{"compound": "CrWPt10", "space_group": "I4/mmm", "method": "HISS", "remark": "doubtful: it includes the strain energy of another functional's geometry", "E_mix (ref. CrPt5 and WPt5, both P4/mmm) [meV per atom]": 9.065}